Computed values

LDA gives Ga$_{5}$In$_{2}$P$_{7}$ (R3m) a harmonic mean of the directional hole effective masses of 0.258 m_e.
PBEsol predicts that H$_{6}$Rb$_{2}$Sn (P$\bar{3}$m1) has a harmonic mean of the directional hole effective masses of 0.773 m_e, a modulus of rigidity (Hill average) of 12.55 GPa, a polycrystalline Young's modulus (Hill) of 30.70 GPa, an elastic constant C$_{11}$ of 41.85 GPa and an elastic constant C$_{12}$ of 11.55 GPa.
r2SCAN+D4 gives BrPTe (P3m1) a harmonic mean of the directional hole effective masses of 0.651 m_e.
HSE06 predicts that AgCaF$_{6}$Sc (P3) (remark: doubtful) has a harmonic mean of the directional hole effective masses of 8.206 m_e.